Simulation summary

formula	space group	system	method	a-axis κph within one 100 nm crystallite [W/m-K]	κL along b in a single 100 nm grain [W/m-K]	c-axis lattice thermal conductivity of a single 100 nm grain [W/m-K]
arsenopyrite-type FeSbS	-	at 600 K	DFT (r2SCAN)	4.7	4.6	4.8
CrWO3	P21/c	at 300 K	r2SCAN+U	5.7	6.3	5.9
BiMnInO6	P-31c	at 600 K	r2SCAN+U	3.3	3.3	3.5
sodium manganese dioxide	Pmmn	at 300 K	r2SCAN+U	18	4.5	3.9
manganese orthotellurate	R-3	at 600 K	r2SCAN+U	1.9	1.9	1.8
lead sesquioxide	P21/c	at 600 K	DFT (r2SCAN)	1.0	1.2	1.2
FrAuSiS3	C2/m	at 600 K	r2SCAN+rVV10	0.34	0.34	0.55
HoAlO3	Pnma	at 600 K	DFT (r2SCAN)	3.7	4.5	4.1
Al2SnO4F2	Pnma	at 300 K	DFT (r2SCAN)	5.3	6.0	5.2
Sr2SmSbO6	P21/c	at 300 K	DFT (r2SCAN)	2.2	2.2	2.1
double perovskite Ca2MnWO6	-	at 300 K	r2SCAN+U	3.0	2.7	2.9
Cr(SO4)F	P-1	at 300 K	r2SCAN+U	4.4	3.5	4.1